First-principles data

Q: What does r²SCAN give for Cu₃Ni (I4/mmm, No. 139)?
A: The nickel 3d density of states at the Fermi energy per eV per nickel atom is 0.68 and the copper 3d density of states at the Fermi energy per eV per copper atom is 0.13.